r2SCAN run on amorphous HfO2 with a crystalline Mo3Pt overlayer, with 4.5 interfacial O atoms per nm² (remark: a learned potential made the glass; this method failed its lab check) finished: EWF = 4.537 eV
r2SCAN run on amorphous ZrO2 with a crystalline TaWC2 overlayer, with 4.5 interfacial O atoms per nm² (remark: a learned potential made the glass; this method failed its lab check) finished: EWF = 5.179 eV
r2SCAN run on largely disordered PbPt on amorphous HfO2 with 2 O/nm² between them (remark: a learned potential made the glass; this method failed its lab check) finished: EWF = 4.969 eV
r2SCAN run on amorphous HfSiO4 with a crystalline MoPt overlayer, with 4.5 interfacial O atoms per nm² (remark: a learned potential made the glass; this method failed its lab check) finished: EWF = 5.201 eV
r2SCAN run on amorphous Al2O3 with a crystalline Pt3Nb overlayer (remark: a learned potential made the glass; this method failed its lab check) finished: EWF = 4.937 eV
r2SCAN run on amorphous HfSiO4 with a Ca3Co overlayer (remark: a learned potential made the glass; this method failed a lab check: effective work function on HfO₂) finished: EWF = 3.525 eV
r2SCAN run on amorphous HfO2 with a Ti3Mn overlayer (remark: a learned potential made the glass; this method failed a lab check: effective work function on HfO₂) finished: EWF = 3.599 eV
r2SCAN run on amorphous Al2O3 with a crystalline MoRu overlayer (remark: a learned potential made the glass; this method failed its lab check) finished: EWF = 4.368 eV